Q: What does r2SCAN give for Ga vacancy near the interface of coherently strained Al0.5Ga0.5N on GaN(0001) (6.0 Å into the Al0.5Ga0.5N from interface 2, the N face, (000-1), of GaN against Al0.5Ga0.5N, at a site bonded to 4 N, Fermi level at the VBM of GaN, against α-Ga) (remark: one site in one model; the defect moves or rebonds away from this site; not checked against measurements)?
A: The defect formation energy E_f for q = +3 is 8.25 eV and the defect formation energy E_f for q = +2 is 8.45 eV.

Q: What does r2SCAN give for oxygen vacancy (V_O) close to the interface between amorphous Al2O3 and amorphous InGaZn4O7 (layer: amorphous Al2O3, distance from interface 1: 0.1 Å, bonded atoms: 2 Al + 2 Zn) (remark: one site in one model; one charge is only metastable; not converged with the cell's size; the same calculation in HSE06 missed its lab check)?
A: The Fermi level above the amorphous InGaZn4O7 VBM at which charge states +1 and 0 have equal formation energy is 1.35 eV.

Q: What does PW6B95-D3(BJ)//ωB97X-D3(BJ) give for an intermediate of the gas-phase ligand exchange Al(N(CH3)2)3 + Al(CH3)3 → Al(N(CH3)2)2(CH3) + Al(N(CH3)2)(CH3)2 (singlet state, after bond formation but before bond cleavage) (remark: not checked against measurements)?
A: The relative enthalpy ΔH at 298 K (isolated reactants taken as zero) is -148.7 kJ/mol.

Task: estimate the r2SCAN result for a Zn atom (bonded to 4 O; 2.97 Å from the defect) at interstitial H (charge -1; as H on metal; nearest metals Zn at 1.6 Å, Zn at 1.8 Å, In at 2.9 Å, Zn at 3.0 Å and In at 3.3 Å) in In-Ga-Zn oxide (amorphous, 1:1:4 metal atomic ratio) (remark: not checked against measurements; a learned potential made the glass; usually not the lowest form at this charge; without the cell's charged background, about 0.2 eV higher per unit of positive charge; with the core hole its sign may differ).
Answer: initial-state contribution to the Zn 1s binding energy shift from the average over Zn atoms in the defect-free film -0.40 eV and change in the atom's initial-state Zn 1s binding energy on introducing the defect -0.37 eV

Task: estimate the r2SCAN+rVV10 result for the polar Pca2₁ phase of Hf0.5Zr0.5O2 with 12.5 cat.% Fe and compensating vacancies on 3.12% of O sites (zero stress, single Hf14Zr14Fe4O62 SQS, homogeneous polarization switching via Pbcm, O ions crossing the cation planes) (remark: includes an atom's hop to another site; an electronic state is unsure).
Answer: V_TS per cation 32.63 Å³ and computed energy band gap (at the transition state) 1.63 eV

Task: estimate the r2SCAN ΔSCF on r2SCAN+rVV10 geometries result for a surface Mg atom (bonded to 5 O, and to N of the adsorbate; 0.1 Å above the adsorbate-free surface's top heavy atom; one of 2 alike) beside intact adsorbed N2H4 on bare MgO (100) substrate (adsorbed at an areal density of 0.71/nm²) (remark: its calibration, in a metal, may not carry over).
Answer: binding energy E_b of the magnesium 2p3/2 level with respect to the vacuum level of the surface without adsorbates (calibrated to one measured line) 53.76 eV

Q: What does PBE0-D3(BJ) give for the gas-phase reaction ZnHBr → ZnH + Br?
A: The Zn-Br bond length to the leaving ligand in the reactant is 2.218 Å, the total Mayer-Wiberg bond order to the leaving ligand is 0.44, the inverse compliance constant of the breaking bond is 216 N/m, the net charge on the dissociating ligand in the undissociated reactant from Bader analysis is -0.54 e and the electronic dissociation energy to unrelaxed fragments is 417 kJ/mol.

Task: estimate the HSE06-D3(BJ)//r2SCAN+rVV10 result for a neutral In atom on Si's site in chlorine-covered silicon (001) 2×1 surface (in-plane supercell area 2.36 nm²) (remark: r2SCAN+rVV10 missed its lab check).
Answer: sixth-layer segregation energy, referenced to the ninth layer, negative if favourable -0.03 eV and segregation energy from the ninth atomic layer to the top atomic layer, with that site's Cl gone to the gas as ½ Cl2 (negative if favourable) 0.93 eV

Q: What does harmonic transition-state theory on RPBE//rev-vdW-DF2 give for the reaction N2H4* → 2 NH2* on Mo(110) precovered with 7.1 F per nm² (1.12 nm² cell) (remark: the layer rearranges into a higher form than its reference, and a lower one may exist)?
A: The lg(k_fwd/s⁻¹) at 200 °C is 9.7, the lg(k_fwd/s⁻¹) at 300 °C is 10.4, the lg(k_fwd/s⁻¹) at 400 °C is 10.9 and the log10 of the reverse reaction rate per site in s⁻¹ at unit coverages and 300 °C is -7.0.

Q: What does r2SCAN on r2SCAN+rVV10 geometries give for an O atom (in C6H20Hf2N3O3; bonded to 2 Hf) of the adsorbed product of the step Hf-O-H* + Hf(NMe2)4 → Hf-O-Hf(NMe2)3* + HNMe2 (earlier: HfCl4 binds at O-H and loses Cl as HCl, then H2O replaces the grafted group's Cl with OH, releasing HCl (three times)) on α-cristobalite SiO2(101) with 4.9 Q³ silanols/nm² (adsorbed at an areal density of 0.61/nm²) (remark: the product may have lower forms)?
A: The net Bader charge of the oxygen atom in the ground state is -1.24 e, the Bader atomic charge q(O) in the core-hole final state, hole charge counted is -0.73 e and the Bader electron gain ΔN of the adsorbate in response to core ionization (overestimates the transferred charge) is 0.14.

Task: estimate the transition-state theory with Eckart tunneling on ωB97M-V//ωB97X-D3(BJ) result for the reaction AlH(CH3)2(g) + Si2H6(g) → Al(SiH3)(CH3)2(g) + SiH4(g) (remark: not checked against measurements).
Answer: log10 k at 100 °C (high-pressure limit, k in cm³ molecule⁻¹ s⁻¹) -24.5, log10 k at 200 °C (high-pressure limit, k in cm³ molecule⁻¹ s⁻¹) -22.4, log10 k at 300 °C (high-pressure limit, k in cm³ molecule⁻¹ s⁻¹) -20.9 and log10 k at 400 °C (high-pressure limit, k in cm³ molecule⁻¹ s⁻¹) -19.9

Q: What does r2SCAN+rVV10 give for the reaction O-H* + O-InMe2* → (O)2InMe* + CH4 (later ligand exchange; following O-H* + InMe3 → O-InMe2* + CH4; the grafted In is bonded to one O and one OH of the surface) on hydroxylated α-Al2O3(0001), with 15.3 bridging OH per nm² (1.37 nm² cell)?
A: The net Bader charge of the reacting O atom at the saddle point is -1.49 e, the net Bader charge of the reacting H atom at the saddle point is 0.51 e, the net Bader charge of the reacting In atom at the saddle point is 1.70 e and the net Bader charge of the reacting C atom at the saddle point is -0.45 e.

Task: estimate the CCSD(T)//ωB97X-D3(BJ) result for the gas-phase reaction e + CFBr → CBr + F⁺ + 2e.
Answer: thermodynamic threshold energy at 0 K 22.26 eV

Q: What does r2SCAN-D4//ωB97X-D3(BJ) give for RhH(CO)4 + OH → Rh(CO)4 + H2O (abstraction, gas phase) (remark: the same calculation in ωB97M-V missed its lab check on transition metals' reaction enthalpies)?
A: The enthalpy of reaction at 298 K is -199.8 kJ/mol.

Task: estimate the rev-vdW-DF2//r2SCAN+rVV10 result for the reaction HF(g) → HF(surface, split or whole) on fluorinated wurtzite ZnO(0001), with 5.6 bridging F per nm², after adsorbing 1.8 HF per nm² (1.08 nm² cell) (remark: not checked against measurements; a rebuilt layer, which a real surface needn't reach; the polar slab has an unscreened field).
Answer: mean reaction energy between zero coverage and this coverage -1.40 eV and ΔE_r averaged over the coverage interval starting at 0.9 nm⁻² and ending at this coverage -1.30 eV

Q: What does HSE06 give for Re on Ge's site in zinc-blende GeSi (space group F-43m) (with the pure elements as reservoirs) (remark: a hybrid suits this metal reservoir poorly; not checked against measurements)?
A: The formation energy (E_F = E_g/2) is 2.44 eV, the thermodynamically stable charge state at E_F = E_VBM + E_g/2 is -1 e, the defect formation energy ΔH_D,q (q = 0, E_F = E_V) is 2.89 eV and the defect formation energy ΔH_D,q (q = -1, E_F = E_V) is 2.99 eV.

Task: estimate the CCSD(T)//PBE0-D3(BJ) result for the gas-phase reaction GaCl(OH)2 → Ga(OH)2 + Cl (remark: not checked against measurements).
Answer: bond dissociation enthalpy, ΔH_298 417.6 kJ/mol

Task: estimate the r2SCAN result for Mg at the Rh(111)/TiN(111) coincidence interface with Ti-terminated TiN (solute coverage 1 atom per 1.00 nm², 16:13 coincidence cell, 13.9° rotation, TiN strained -0.4% and -0.4%) (remark: this method missed its lab check; an idealized interface, with no sites tried inside the TiN; the conductor would break within itself first).
Answer: Rice-Wang strengthening energy per solute atom (positive = strengthening, negative = embrittling), solute remaining on the TiN surface 0.70 eV and change in work of separation per unit area, solute on the TiN fracture surface 0.11 J/m2

Task: estimate the r2SCAN+rVV10//rev-vdW-DF2 result for the Al-terminated γ-TiAl(110) slab with an adsorbed titanium atom (remark: the same calculation in rev-vdW-DF2 missed its lab check; the energy of spin polarization is rev-vdW-DF2's; the slab's lower magnetic state isn't used).
Answer: formation energy relative to Ti(s) 0.61 eV

Task: estimate the scalar-relativistic PBE0 result for the argon–vanadium neutral-atom pair in isolation (lowest-lying state found, classical elastic scattering, repulsive part of the interaction, vs. relative kinetic energy) (remark: not checked against measurements).
Answer: momentum-transfer cross section at 100 eV 3.36 Å², momentum-transfer cross section at 300 eV 1.92 Å², momentum-transfer cross section at 1000 eV 0.942 Å² and momentum-transfer cross section at 3000 eV 0.428 Å²

Task: estimate the CCSD(T)//ωB97X-D3(BJ) result for NO2⁻ formation by electron attachment to gas-phase ClNO2 with loss of a neutral chlorine atom (remark: not checked against measurements).
Answer: thermodynamic threshold energy at 0 K -0.86 eV

Q: What does HSE06 give for a Cr(i) center in monoclinic boron carbide (space group #8) (remark: a lower state may be missing; this method missed its lab check)?
A: The lowest stable defect charge state is -2 e.

Q: What does LDA on r2SCAN geometries give for the I_2 stacking fault on (0001) in hexagonal zirconium (space group #194) (remark: not checked against measurements)?
A: The fault energy per unit area is 180 mJ/m².

Task: estimate the HSE06 on r2SCAN+rVV10 geometries result for wurtzite Ga0.75Sc0.25N with La on 4.17% of the cation sites (stress-free, one quasi-random Ga34Sc12La2N48 cell) (remark: this method missed its lab check).
Answer: computed energy band gap (counting any defect levels) 3.39 eV